Computed values

Task: estimate the DFT-r2SCAN result for an O atom (bonded to 1 In, 1 Ga and 1 Zn at 1.80 to 2.06 Å) in reduced-density amorphous InGaZnO4 (ρ = 4.75 g cm⁻³) (undefected host, quenched structure no. 4) (remark: such values missed their lab check; a learned potential made the glass).
Answer: C_Q(¹⁷O) 4.28 MHz and asymmetry parameter η of the electric field gradient tensor 0.61

Q: What does PBE0-D3(BJ)/SMD//B3LYP-D4 give for water-induced Si–F scission in SiH3-F under aqueous conditions (microsolvated by 3 additional waters, in pure water, associative channel) (remark: this method missed its lab check; in ωB97M-V/SMD it lies below a neighboring minimum, so is no barrier from that side)?
A: The Gibbs free energy of TS2 (2 H transfers) relative to the separated reactants at 25 °C is 52.7 kJ mol⁻¹ and the free-energy change from the separated reactants to the third transition state at 25 °C (breaking of the Si-F bond and transfer of 2 H) is 56.4 kJ mol⁻¹.

Task: estimate the PBE0-D3(BJ)//ωB97X-D3(BJ) result for electron-impact ion-pair formation from gas-phase IrFCl2 giving IrFCl⁺ and Cl⁻ (remark: not checked against measurements).
Answer: minimum energy thermochemically required for the reaction at 0 K 9.12 eV

Q: What does rev-vdW-DF2 give for SiICH2CHCH2 adsorbed on Si-terminated NiSi2(111)?
A: The q_Bader(ads) is -1.01 e, the ΔΦ upon adsorption (1 adsorbate per 1.15 nm²) is -0.22 eV and the highest harmonic vibrational frequency of the adsorbate is 2976 1/cm.

Task: estimate the HSE06 on r2SCAN geometries result for the 90° Shockley partial in CdTe (F-43m) (Burgers vector 1/6⟨112⟩, line along ⟨110⟩, glide plane (111), core structure: glide set, unreconstructed, dipole array with cores 22 Å apart) (remark: this method missed its lab check; the cell has little or no gap, so it may not be converged).
Answer: highest occupied level relative to the bulk VBM, over both cores (bulk band gap 1.52 eV) 1.12 eV and LUMO energy above the bulk valence-band edge, both cores considered, with a bulk bandgap of 1.52 eV 1.35 eV

Task: estimate the rev-vdW-DF2 result for the reaction Co(cyclo[C(CHCH3)CHCHCHCH])(EtCp)* → Co(EtCp)* + cyclo[C(CHCH3)CHCHCHCH]* on Co(0001) (remark: this method missed its lab check).
Answer: forward activation barrier from the adsorbed reactant 0.82 eV

Task: estimate the RPBE on rescaled rev-vdW-DF2 geometries result for the Cu_Mo defect 1.4 Å below the Mo(100) surface (remark: the same calculation in rev-vdW-DF2 missed its lab check on pure metals).
Answer: substitutional formation energy E_form (Cu supplied by solid copper, Mo removed to solid molybdenum) 1.25 eV and segregation energy ΔE_seg referenced to a like site 4.6 Å beneath the surface (negative values favour this site) -0.02 eV

Q: What does r2SCAN-D4//ωB97X-D3(BJ) give for the reactant complex (RC) for the ligand-exchange reaction SiH3N(CH3)2 + AlCl3 → SiH2ClN(CH3)2 + AlHCl2 in the gas phase (2S+1 = 1) (remark: not checked against measurements)?
A: The ΔH(298 K) relative to separated reactants is -152.7 kJ mol⁻¹.

Q: What does HISS give for O_i defect in amorphous In-Zn oxide, cation ratio In:Zn = 1:1 (at a site where it rests at charge 0 as a peroxide ion, with O bonded to Zn at 2.08 Å, In at 2.18 Å, and O bonded to Zn at 1.96 Å, In at 2.19 Å, Zn at 2.36 Å, Fermi level at the conduction band minimum, against ½O2) (remark: a learned potential made the glass; not checked against measurements, and a related check on crystals missed; one site in one model)?
A: The defect formation energy, q = 0 is 0.88 eV and the defect formation energy, q = -2 is -1.12 eV.

Q: What does transition-state theory on rev-vdW-DF2//r2SCAN+rVV10 give for the etch step (*O)2SiF(OH) + HF(g) + HF(g) → (*O)2SiF2 + HF(g) + H2O(g) (HF replacing OH, with a second HF as the proton's relay) on amorphous SiO2 with 4.1 OH per nm² (at a site where one Si atom starts bonded to F at 1.59, O at 1.59, O at 1.61, O at 1.63 Å, 1.45 nm² cell) (remark: r2SCAN+rVV10 missed its lab check on barriers; one patch of a glass that a learned potential made; one site of one small amorphous model; the products lie above the transition state; the reference surface relaxed to a lower form; the surface is metastable, as it has a lower form)?
A: The log10 of the first-order rate constant in s⁻¹ for reaction of the adsorbed reactant at 25 °C is 3.0, the log10 of the first-order rate constant in s⁻¹ for reaction of the adsorbed reactant at 250 °C is 6.7 and the log10 of the first-order rate constant in s⁻¹ for reaction of the adsorbed reactant at 600 °C is 8.6.

Q: What does r2SCAN+rVV10 give for WCl5 adsorbed on bare tungsten(110) (1.13 nm² periodic slab model) (remark: a lower, reacted state exists)?
A: The shortest W–W distance between the molecule and the surface is 2.71 angstrom, the shortest Cl–W distance between the molecule and the surface (Cl in the molecule, W in the surface) is 2.43 angstrom, the maximum relative elongation of the molecule's W–Cl bonds on adsorption is 15 % and the net Bader charge of the adsorbed molecule is -1.65 e.

Task: estimate the r2SCAN ΔSCF on r2SCAN+rVV10 geometries result for a surface O atom (bonded to 5 Al; 2.2 Å below the adsorbate-free surface's top heavy atom; one of 2 alike) beside reacted InMe3 (split into CH3In (on O) and 2 × CH3 (on Al)) on bare α-Al2O3(0001) (coverage 0.73 per nm²) (remark: its lab check passed, but had no case like this; other products may be lower).
Answer: O 1s XPS binding energy referred to the vacuum level of the surface before adsorption and calibrated to a single measured peak 535.71 eV, O 1s binding energy shift relative to the substrate peak 0.37 eV, O 1s core-level shift excluding final-state screening, relative to the same line of the substrate 0.43 eV and final-state (screening) contribution to the O 1s binding energy shift from the substrate line -0.06 eV